Computed values

Crystal, Space group, System, Theory, Remark, Result
clean Mo(110) surface versus an a-SiO2 surface with 4.1 OH groups per nm², -, "initial uptake of MoOCl4 after the inhibitor butylphosphonic acid (100 Pa; a full layer wherever it stays), precursor at 10 Pa", transition-state theory on optB88-vdW//r2SCAN+rVV10 (no better than guessing on published processes), "r2SCAN+rVV10 missed its lab check on sticking probabilities; first steps on ideal surfaces, not a film's selectivity; one patch of a glass that a learned potential made; the limits are for a further step that takes 1 s or no time; the slab has a lower form; this approach missed its lab check on selectivity; uptake on SiO2 is rough", "lower bound on the orders of magnitude by which uptake is faster on Mo(110) than on SiO2 at 250 °C -32.5; maximum log10 ratio of uptake rates, Mo(110) over SiO2, at 250 °C (upper bound) 4.4"
m-HfO2, -, "H in an interstitial position neighboring a Si substitutional on Hf, charge +1, C1 symmetry, atom: the defect's H, with 1 O and 1 Hf as neighbours", r²SCAN, -, Einstein frequency along the stiffest axis (all other atoms fixed) 3178 cm^-1; Einstein wavenumber along the intermediate principal axis (all other atoms fixed) 1068 cm^-1; lowest principal Einstein frequency of the atom with the rest of the lattice held fixed 793 cm^-1
Al2Pt, "Fm-3m, no. 225", (211) face, RPBE//rev-vdW-DF2, not checked against measurements; the surface reconstructs far from this termination, surface energy 1.20 J/m^2
electron-attachment-induced dissociation of gaseous ZnCl(O2CH) into Cl and isomerized Zn(O2CH)⁻, -, -, CCSD(T)//ωB97X-D3(BJ), not checked against measurements, 0 K thermochemical threshold energy 2.57 eV